According to PBEsol+DMFT, perovskite InCrO3 (remark: not the ground state) has a maximum long-time d-shell magnetic moment in the paramagnetic phase of 2.910 μ_B and a largest instantaneous d-shell magnetic moment of 3.049 μ_B.
According to PBEsol+DMFT, TaCo3 in I4/mmm has a maximum long-time d-shell magnetic moment in the paramagnetic phase of 0.449 μ_B, a largest instantaneous d-shell magnetic moment of 1.492 μ_B and a quasiparticle mass renormalisation of 1.688.
According to PBEsol+DMFT, the (110) surface plane of TiTaFeCo in F-43m (film thickness 4.2 Å) has a maximum long-time d-shell magnetic moment in the paramagnetic phase of 0.221 μ_B, a largest instantaneous d-shell magnetic moment of 1.778 μ_B and a quasiparticle mass renormalisation of 1.271.
At the PBEsol+DMFT level, Ti replacing Fe in tavorite-type FeSO4F in C2/c (1 in every 4 substituted) (remark: not the ground state) shows a maximum long-time d-shell magnetic moment in the paramagnetic phase of 4.796 μ_B and a largest instantaneous d-shell magnetic moment of 4.815 μ_B.
According to PBEsol+DMFT, a neutral Mo vacancy defect in CsFeMo2O8 in P-3m1 (periodic cell with 36 atoms) (remark: not the ground state) has a maximum long-time d-shell magnetic moment in the paramagnetic phase of 4.636 μ_B and a largest instantaneous d-shell magnetic moment of 4.673 μ_B.
At the PBEsol+DMFT level, V4AuC2S in P-6m2 shows a maximum long-time d-shell magnetic moment in the paramagnetic phase of 0.196 μ_B, a largest instantaneous d-shell magnetic moment of 1.805 μ_B and a quasiparticle mass renormalisation of 1.217.
At the PBEsol+DMFT level, neutral interstitial H in VPt14Ni in P4/mmm (periodic cell with 32 atoms) shows a maximum long-time d-shell magnetic moment in the paramagnetic phase of 0.483 μ_B and a largest instantaneous d-shell magnetic moment of 1.896 μ_B.
At the PBEsol+DMFT level, a neutral Mn vacancy defect (next to 1 Mn, 7 Ru and 6 V) in V2Mn3Ru3 in R3m (periodic cell with 32 atoms) shows a maximum long-time d-shell magnetic moment in the paramagnetic phase of 3.463 μ_B and a largest instantaneous d-shell magnetic moment of 3.660 μ_B.
According to PBEsol+DMFT, Mn substituting for Fe in Ti2FeIr in P4/mmm (1 in 8) has a maximum long-time d-shell magnetic moment in the paramagnetic phase of 0.703 μ_B and a largest instantaneous d-shell magnetic moment of 1.797 μ_B.
According to PBEsol+DMFT, Co replacing Ca in scheelite-type calcium molybdate in I41/a (25% Co doping) has a maximum long-time d-shell magnetic moment in the paramagnetic phase of 2.931 μ_B and a largest instantaneous d-shell magnetic moment of 2.950 μ_B.
At the PBEsol+DMFT level, Mg replacing Ti (site 2 of 2) in Ti2Ir2Co2ZnGa in P-4m2 (1 in every 8 substituted) shows a maximum long-time d-shell magnetic moment in the paramagnetic phase of 0.316 μ_B and a largest instantaneous d-shell magnetic moment of 1.560 μ_B.
According to PBEsol+DMFT, the (110) surface of Ti2InAl in P4/mmm (4.1 Å film) has a maximum long-time d-shell magnetic moment in the paramagnetic phase of 0.780 μ_B, a largest instantaneous d-shell magnetic moment of 1.779 μ_B and a quasiparticle mass renormalisation of 1.998.
According to PBEsol+DMFT, Mn replacing Co in CoPt3 in P-6m2 (1 in every 9 substituted) has a maximum long-time d-shell magnetic moment in the paramagnetic phase of 3.883 μ_B and a largest instantaneous d-shell magnetic moment of 3.996 μ_B.
At the PBEsol+DMFT level, W2MoVTe8 in Imm2 shows a maximum long-time d-shell magnetic moment in the paramagnetic phase of 0.647 μ_B and a largest instantaneous d-shell magnetic moment of 2.005 μ_B.
According to PBEsol+DMFT, a 2D slab of CoSb2O3Br2 in P-1 (1-layer) (remark: not the ground state) has a maximum long-time d-shell magnetic moment in the paramagnetic phase of 2.866 μ_B and a largest instantaneous d-shell magnetic moment of 2.891 μ_B.
At the PBEsol+DMFT level, Ti replacing La in La2FeZnO6 in R-3 (1 in every 8 substituted) shows a maximum long-time d-shell magnetic moment in the paramagnetic phase of 4.600 μ_B and a largest instantaneous d-shell magnetic moment of 4.637 μ_B.
At the PBEsol+DMFT level, Pd replacing Hg in Cu2HgSiS4 in Pmn21 (1 in every 4 substituted) shows a maximum long-time d-shell magnetic moment in the paramagnetic phase of 0.082 μ_B and a largest instantaneous d-shell magnetic moment of 0.521 μ_B.
According to PBEsol+DMFT, Mn4AlZn3 in I4/mmm has a maximum long-time d-shell magnetic moment in the paramagnetic phase of 3.034 μ_B and a largest instantaneous d-shell magnetic moment of 3.283 μ_B.
At the PBEsol+DMFT level, Hf2Ni12P7 in P-6 shows a maximum long-time d-shell magnetic moment in the paramagnetic phase of 0.043 μ_B and a largest instantaneous d-shell magnetic moment of 1.000 μ_B.
At the PBEsol+DMFT level, Nb2MnSi2 in P4/mbm (remark: not the ground state) shows a maximum long-time d-shell magnetic moment in the paramagnetic phase of 2.741 μ_B and a largest instantaneous d-shell magnetic moment of 3.097 μ_B.
At the PBEsol+DMFT level, Ni2Ge3O8 in C2/m shows a maximum long-time d-shell magnetic moment in the paramagnetic phase of 1.899 μ_B and a largest instantaneous d-shell magnetic moment of 1.927 μ_B.
At the PBEsol+DMFT level, Hf5TiN5 in C2/m shows a maximum long-time d-shell magnetic moment in the paramagnetic phase of 0.133 μ_B, a largest instantaneous d-shell magnetic moment of 1.440 μ_B and a quasiparticle mass renormalisation of 1.069.
According to PBEsol+DMFT, Ni replacing Ir in Hf2MnIr in Fm-3m (1 in every 8 substituted) has a maximum long-time d-shell magnetic moment in the paramagnetic phase of 0.287 μ_B and a largest instantaneous d-shell magnetic moment of 1.754 μ_B.
At the PBEsol+DMFT level, the (10-10) surface plane of Mg6MnGa2 in P-62m (film thickness 13.9 Å) (remark: not the ground state) shows a maximum long-time d-shell magnetic moment in the paramagnetic phase of 3.510 μ_B and a largest instantaneous d-shell magnetic moment of 3.614 μ_B.